Calculated properties

beryllium diphosphide (P4<sub>1</sub>2<sub>1</sub>2, #92), (001) slab, top layer BeP, then 2 P by r2SCAN -> surface energy 0.82 J/m²
UReC<sub>2</sub> (Pnma, #62), (001) slab, top layer C, then U by r2SCAN -> surface energy 2.45 J/m²
FeNi2 (C2/m), (310) surface, ending in FeNi2 over FeNi2 by r2SCAN -> surface energy 2.21 J/m²
Ba2TiS4 (Pnma), (100) surface, ending in Ba over 2 S, S, Ti and BaS by r2SCAN+rVV10 -> surface energy 0.71 J/m²
NaCl-type americium antimonide, (110) slab, top layer AmSb, then AmSb by r2SCAN+rVV10 -> surface energy 1.05 J/m²
Ca2AgFeO3Se (P4/nmm), (102) surface, ending in half a plane of O over Fe, half a plane of O and Ca by r2SCAN -> surface energy 0.75 J/m²
Ga (Cmce), (001) surface, ending in Ga over Ga by r2SCAN -> surface energy 0.76 J/m²; vs expt.: Ga (Cmce): mean surface energy = 0.77 J/m² (293 K)
RbNiCl3 (P63/mmc), (10-10) surface, ending in Rb over Cl by r2SCAN+U -> surface energy 0.14 J/m²
TiRu<sub>4</sub>Al<sub>3</sub> (I4/mmm, #139), (100) slab, top layer TiRu<sub>4</sub>Al<sub>3</sub>, then TiRu<sub>4</sub>Al<sub>3</sub> by r2SCAN -> surface energy 2.53 J/m²
Tl2PtCl6 (thallium hexachloroplatinate) (Fm-3m, #225), (1 1 0) slab, outermost layer 2 Cl, subsurface Tl2PtCl2 by r2SCAN+rVV10 -> surface energy 0.24 J/m²
calcium cyanamide (Pnma, #62), (100) slab, top layer N, then Ca by r2SCAN -> surface energy 0.53 J/m²
YSi2 (P6/mmm), (10-10) surface, ending in Si over Y by r2SCAN -> surface energy 0.78 J/m²